I hopping between interstitial positions in cubic ruthenium aluminide (Pm$\bar{3}$m) (at rest: I in an Al site, Al expelled, highest 3D-diffusion saddle, I neighbours 4 Ru, 4 Al, host Ru off lattice sites) was studied in DFT (r2SCAN), where its vibrational quantum of I for the lower of two modes orthogonal to the reaction coordinate (rigid host) equals 23 meV and its vibrational quantum of I for the higher of two modes orthogonal to the reaction coordinate (rigid host) equals 26 meV.

Within DFT (r2SCAN), I at a vacancy trap on the Si sublattice of cubic ruthenium monosilicide (Pm$\bar{3}$m) (I with 8 Ru and 6 Si neighbors) is found to have a ħω_min of the three I normal modes (frozen host) of 23 meV, a second-lowest of the three local vibrational mode energies of I (host atoms fixed) of 23 meV and a ħω_max of the three I modes (fixed host) of 23 meV.

I trapped at a vacancy of Os in OsAl (Pm-3m) (I next to 8 Al and 6 Os) was studied in DFT (r2SCAN), where its ħω_min of the three I normal modes (frozen host) equals 15 meV, its second-lowest of the three local vibrational mode energies of I (host atoms fixed) equals 15 meV and its ħω_max of the three I modes (fixed host) equals 15 meV.

Within DFT (r2SCAN), I hopping between interstitial positions in cubic rhodium aluminide (Pm$\bar{3}$m) (highest saddle point for 3D diffusion, I coordinated by 3 Al and 6 Rh, host Al displaced from lattice sites) is found to have a vibrational quantum of I for the lower of two modes orthogonal to the reaction coordinate (rigid host) of 30 meV and a vibrational quantum of I for the higher of two modes orthogonal to the reaction coordinate (rigid host) of 32 meV.